| Crystal | Symmetry | System | Method | Ground-state q_Bader(In) [e] | Shift in the QTAIM atomic charge of In from its value in the defect-free crystal [e] |
|---|---|---|---|---|---|
| bixbyite indium sesquioxide | Ia-3 | gold-for-indium substitution (Au_In), charge 0, on the In site with 6 O at 2.13 to 2.23 Å, atom: In with 6 O at 2.05 to 2.25 Å, 3.9 Å from the defect | r2SCAN | 1.93 | 0.00 |